When Sc on Ga's site next to interstitial F in wurtzite GaN (P63mc) (charge 0, spin 1/2, about Cs symmetry, nucleus: Ga with 4 N at 1.95 Å, 1.95 Å from the atom with the most spin, mean of 2 alike) is calculated with HSE06 (remark: this charge is never the stable one), the ⁶⁹Ga quadrupole coupling constant is 17.3 MHz, the EFG asymmetry (V_xx − V_yy)/V_zz is 0.62, the Voronoi atomic spin population ρ is -0.007 electrons, the site-projected net spin of s character (PAW sphere) is -0.004 electrons, the spin-up minus spin-down p occupation in the atom's PAW sphere is -0.010 electrons and the d-orbital spin population in the atom's PAW sphere is 0.004 electrons.